At the DFT (PBE) level, a neutral missing C atom (VC) (site 3 of 4) in NbTa7C8 in C2/m (32-atom simulation cell) shows an average outward breathing displacement of the defect's nearest neighbours of 0.043 Å and a maximum change in position of a host atom of 0.047 Å. According to DFT (PBEsol), a neutral missing O atom (VO) (site 1 of 3) in Sn3GeO8 in Cmmm (48-atom simulation cell) has an average outward breathing displacement of the defect's nearest neighbours of -0.088 Å and a maximum change in position of a host atom of 0.152 Å. At the DFT (PBEsol) level, neutral Al on the In site (AlIn) (site 1 of 2) in AlGaIn2N4 in I-4 (32-atom simulation cell) shows an average outward breathing displacement of the defect's nearest neighbours of -0.192 Å and a maximum change in position of a host atom of 0.195 Å. At the DFT (r2SCAN) level, a neutral Cd-on-Zn antisite in Cd2ZnS3 in Imm2 (30-atom cell) shows an average outward breathing displacement of the defect's nearest neighbours of 0.169 Å and a maximum change in position of a host atom of 0.185 Å. According to DFT (PBEsol), a neutral missing C atom (VC) (next to 3 Si) in Pt2Si3C3Sn2 in P3m1 (40-atom simulation cell) has an average outward breathing displacement of the defect's nearest neighbours of 0.112 Å and a maximum change in position of a host atom of 0.548 Å. According to DFT (PBEsol), neutral Ni on the Rh site (NiRh) in Al10Ni3Rh2 in P4/mmm (30-atom simulation cell) has an average outward breathing displacement of the defect's nearest neighbours of -0.038 Å and a maximum change in position of a host atom of 0.066 Å. According to DFT (PBE), a neutral Ag vacancy in AgCuO in Cmme (24-atom cell) has an average outward breathing displacement of the defect's nearest neighbours of -0.099 Å and a maximum change in position of a host atom of 0.100 Å. According to DFT (r2SCAN), a neutral missing Ga atom (VGa) (site 1 of 2) in Al3Ga2InN6 in P1 (24-atom simulation cell) has an average outward breathing displacement of the defect's nearest neighbours of 0.232 Å and a maximum change in position of a host atom of 0.282 Å. At the DFT (PBEsol) level, a neutral missing W atom (VW) in Al5CuMoW in P4/mmm (32-atom simulation cell) shows an average outward breathing displacement of the defect's nearest neighbours of -0.011 Å and a maximum change in position of a host atom of 0.139 Å. According to DFT (PBEsol), a neutral missing P atom (VP) (site 3 of 4) in Al3In3P4As2 in Cm (36-atom simulation cell) has an average outward breathing displacement of the defect's nearest neighbours of -0.234 Å and a maximum change in position of a host atom of 0.428 Å. At the DFT (LDA) level, a neutral Be antisite on the Ag site in BeAgGaS3 in P-1, No. 2 (supercell of 36 atoms) shows an average outward breathing displacement of the defect's nearest neighbours of -0.165 Å and a maximum change in position of a host atom of 1.313 Å. According to DFT (PBE), a neutral missing Y atom (VY) (site 1 of 2) in AlY3Sc2N6 in P2/m (24-atom simulation cell) has an average outward breathing displacement of the defect's nearest neighbours of 0.138 Å and a maximum change in position of a host atom of 0.192 Å. At the DFT (PBEsol) level, a neutral missing Sb atom (VSb) (site 1 of 4) in CoMnSb6 in C2/m (32-atom simulation cell) shows an average outward breathing displacement of the defect's nearest neighbours of -0.031 Å and a maximum change in position of a host atom of 0.402 Å. At the DFT (PBEsol) level, a neutral missing N atom (VN) (site 1 of 2) in Ti3HfC2N2 in Pmm2 (32-atom simulation cell) shows an average outward breathing displacement of the defect's nearest neighbours of 0.079 Å and a maximum change in position of a host atom of 0.125 Å. According to PBE+D3(BJ), neutral Te on the Mo site (TeMo) (next to 3 S and 3 Te) in MoWS3Te in P3m1 (36-atom simulation cell) has an average outward breathing displacement of the defect's nearest neighbours of 0.226 Å and a maximum change in position of a host atom of 0.348 Å. At the DFT (PBEsol) level, neutral Nb on the Cu site (NbCu) in Cu2Nb in Fd-3m (24-atom simulation cell) shows an average outward breathing displacement of the defect's nearest neighbours of 0.064 Å and a maximum change in position of a host atom of 0.070 Å. At the DFT (PBEsol) level, a neutral missing O atom (VO) (next to 4 Zn) in Zn2MgO3 in I-4m2 (30-atom simulation cell) shows an average outward breathing displacement of the defect's nearest neighbours of -0.221 Å and a maximum change in position of a host atom of 0.221 Å. At the DFT (PBEsol) level, a neutral missing N atom (VN) (next to 4 In and 2 Sc) in InScN2 in P4/mmm (32-atom simulation cell) shows an average outward breathing displacement of the defect's nearest neighbours of 0.021 Å and a maximum change in position of a host atom of 0.141 Å. According to DFT (PBE), a neutral Al vacancy in Hf2W2AlC3 in P-3m1 (48-atom cell) has an average outward breathing displacement of the defect's nearest neighbours of 0.019 Å and a maximum change in position of a host atom of 0.135 Å. According to PBE+D3(BJ), a neutral missing S atom (VS) (site 2 of 4) in MoWS2Se2 in P3m1 (36-atom simulation cell) has an average outward breathing displacement of the defect's nearest neighbours of 0.015 Å and a maximum change in position of a host atom of 0.082 Å. According to DFT (PBEsol), a neutral missing Sc atom (VSc) (site 2 of 2) in In2Sc3N5 in R-3m (30-atom simulation cell) has an average outward breathing displacement of the defect's nearest neighbours of 0.156 Å and a maximum change in position of a host atom of 0.171 Å. According to DFT (PBEsol), a neutral missing N atom (VN) (site 3 of 4) in Al2GaInN4 in Pm (32-atom simulation cell) has an average outward breathing displacement of the defect's nearest neighbours of -0.008 Å and a maximum change in position of a host atom of 0.385 Å. According to DFT (r2SCAN), a neutral missing H atom (VH) in gamma-MgH2 in Pbcn (24-atom simulation cell) has an average outward breathing displacement of the defect's nearest neighbours of 0.010 Å and a maximum change in position of a host atom of 0.047 Å. According to DFT (PBEsol), neutral Sb on the In site (SbIn) in GaInSb2 in P3m1 (36-atom simulation cell) has an average outward breathing displacement of the defect's nearest neighbours of 0.121 Å and a maximum change in position of a host atom of 0.165 Å. According to DFT (PBEsol), neutral Na on the Li site (NaLi) in LiNa2SbO4 in P-6m2 (32-atom supercell, -1% in-plane biaxial strain, (0001)-oriented in the ordered crystal's frame) has an average outward breathing displacement of the defect's nearest neighbours of 0.168 Å and a maximum change in position of a host atom of 0.168 Å. At the DFT (PBEsol) level, neutral Ga on the Al site (GaAl) (site 2 of 3) in AlGaN2 in Cm (36-atom simulation cell) shows an average outward breathing displacement of the defect's nearest neighbours of 0.046 Å and a maximum change in position of a host atom of 0.054 Å. At the DFT (r2SCAN) level, a neutral missing Y atom (VY) in InYO3 in R32 (30-atom simulation cell) shows an average outward breathing displacement of the defect's nearest neighbours of 0.148 Å and a maximum change in position of a host atom of 0.297 Å. According to DFT (PBEsol), a neutral Zr vacancy in Zr2Ti3N5 in R-3m (40-atom cell) has an average outward breathing displacement of the defect's nearest neighbours of 0.051 Å and a maximum change in position of a host atom of 0.082 Å. According to PBE+D3(BJ), a neutral missing In atom (VIn) (next to 1 In and 3 Se) in GaIn3Se2S2 in P3m1 (32-atom simulation cell) has an average outward breathing displacement of the defect's nearest neighbours of -0.791 Å and a maximum change in position of a host atom of 1.233 Å. According to DFT (r2SCAN), neutral Ge on the Si site (GeSi) (site 2 of 4) in Sn4Si4C5Ge3 in Pm (32-atom simulation cell) has an average outward breathing displacement of the defect's nearest neighbours of 0.084 Å and a maximum change in position of a host atom of 0.086 Å. At the DFT (r2SCAN) level, a neutral missing Ge atom (VGe) (site 1 of 3) in Sn2Ge3Si7 in P3m1 (36-atom simulation cell) shows an average outward breathing displacement of the defect's nearest neighbours of -0.261 Å and a maximum change in position of a host atom of 0.604 Å. According to PBE+D3(BJ), a neutral Se vacancy in WSSe in P-6m2 (24-atom cell) has an average outward breathing displacement of the defect's nearest neighbours of -0.076 Å and a maximum change in position of a host atom of 0.098 Å.